Within r2SCAN+rVV10, ZnNb2S4 (space group Fd-3m) (no spin) is found to have a D_calc of 4.83 g cm⁻³, a cohesive energy Ec of 4.98 eV atom⁻¹ and an electronic DOS g(EF) of 0.531 per eV per atom.
Within r2SCAN+rVV10, RhSbSe (space group P213) is found to have a D_calc of 8.46 g cm⁻³, a signed distance to the hull of all other phases (positive above) of -133 meV atom⁻¹ and a cohesive energy Ec of 4.42 eV atom⁻¹. In experiments on it, the density is 8.56 g/cm³ (pyrite type, 298 K, ordered, X-ray density).
PbBiO(AsO4) (space group C2/m) was studied in HSE, where its computed min. direct gap equals 3.79 eV.
Within r2SCAN+U, K2HgNiF6 (potassium mercury nickel fluoride) (space group Fm-3m) is found to have a highest magnetic moment on any atom of 1.73 Bohr magnetons, a μ_0M_s of 0.00 T and a ferromagnetic stabilization energy relative to the lowest competing magnetic order of -11 meV per magnetic atom.
Within HSE, Na2GeN2 (space group Ibam) is found to have an atomic volume of 13.8 Å3/atom.
Within r²SCAN, intermetallic LiY2Pt2Pb2 (space group P-4m2) is found to have a magnetic moment of 0.00 μ_B/atom.
Within r²SCAN, Ti3Nb3Ga2B (space group P-62m) (no spin) is found to have a D_calc of 6.68 g cm⁻³, a cohesive energy Ec of 5.45 eV atom⁻¹ and an electronic DOS g(EF) of 0.364 per eV per atom.
Rb2LiBiF6 (space group Fm-3m) was studied in r²SCAN, where its E_form equals -2.86 eV atom⁻¹.
CoVO(PO4) (space group C2/c) was studied in GGA-PBEsol, where its atomic volume equals 10.7 Å3/atom.
Within r2SCAN+rVV10, KZnSb2 (potassium zinc antimonide) (space group P4/nmm) is found to have an atomic volume of 29.1 Å3/atom.
Within r²SCAN, GaTeI (space group R3m) is found to have an atomic volume of 36.4 Å3/atom.
TlLu6Sc5O18 (thallium lutetium scandium oxide) (space group Pc) was studied in HSE, where its magnetic moment equals 0.00 μ_B/atom.
Within r²SCAN, HfTa3C4 (space group Pm-3m) is found to have an atomic volume of 11.4 Å3/atom.
chromium(III) sulfide (space group C2/m) was studied in r²SCAN, where its D_calc equals 3.77 g cm⁻³ and its cohesive energy Ec equals 4.17 eV atom⁻¹. In the lab, Cr2S3 (phase not stated) shows a density of 3.8 g/cm³ (at STP) and a cohesive energy of 4.05 eV per atom (heats of formation).
Within r2SCAN+rVV10, intermetallic KBaBi (space group Pnma) is found to have a D_calc of 5.07 g cm⁻³, a signed distance to the hull of all other phases (positive above) of 46 meV atom⁻¹ and a cohesive energy Ec of 2.79 eV atom⁻¹.
LaCoGe (space group P4/nmm) was studied in r²SCAN, where its absolute spin polarisation at the Fermi level equals 0.0 %.
Within GGA-PBE, intermetallic SmRh (space group Pm-3m) is found to have a shear modulus G of 28 GPa and a Young's modulus of 77 GPa.
Within r2SCAN+U, La4NiMn3O12 (lanthanum nickel manganese oxide) (space group R-3) is found to have a highest magnetic moment on any atom of 3.81 Bohr magnetons, a μ_0M_s of 0.64 T and a ferromagnetic stabilization energy relative to the lowest competing magnetic order of 20 meV per magnetic atom.
Within r²SCAN, TaZn4 (space group P4/mmm) (no spin) is found to have an E_form of -0.07 eV atom⁻¹.
Within GGA-PBEsol, Li10Ca2O7 (lithium calcium oxide) (space group P-3m1) is found to have an αK_T (PBEsol, 300 K) of 5.15 MPa/K.
Within r²SCAN, LiBaMnAs2 (lithium barium manganese arsenide) (space group I-4m2) is found to have an atomic volume of 22.9 Å3/atom.
Ca2H(BH4)3 (space group P1) was studied in r²SCAN, where its D_calc equals 1.07 g cm⁻³, its signed distance to the hull of all other phases (positive above) equals 31 meV atom⁻¹ and its cohesive energy Ec equals 3.35 eV atom⁻¹.
Ho2Ni3Ge (holmium nickel germanide) (space group R-3m) was studied in r²SCAN, where its E_form equals -0.56 eV atom⁻¹.
Sr2TmNbO6 (strontium thulium niobium oxide) (space group Imm2) was studied in HSE (remark: 4f levels left out), where its computed electronic band gap equals 4.60 eV.
half-Heusler TaRhSn was studied in r2SCAN+rVV10, where its magnetic moment equals 0.00 μ_B/atom.
Within GGA-PBE, Ta2Ni2SiP (space group P21/m) is found to have a magnetic moment of 0.00 μ_B/atom.
Within r2SCAN+rVV10, BaLa2Se4 (space group I-42d) is found to have a bulk modulus B of 58 GPa.
LiLaSnP2 (lithium lanthanum tin phosphide) (space group Cmc21) was studied in r²SCAN, where its computed electronic band gap equals 0.70 eV.
AgPaSe3 (space group R-3) was studied in r2SCAN+D4, where its computed electronic band gap equals 1.29 eV.
Within r2SCAN+rVV10, CsAuP2 (cesium gold phosphide) (space group C2/m) is found to have a magnetic moment of 0.00 μ_B/atom.
Within r²SCAN, ThRu4Sb12 (thorium ruthenium antimonide) (space group Im-3) is found to have a magnetic moment of 0.00 μ_B/atom.
Within r2SCAN+U, La2MnAlO6 (lanthanum manganese aluminum oxide) (space group Pmc21) is found to have an E_form of -3.35 eV atom⁻¹.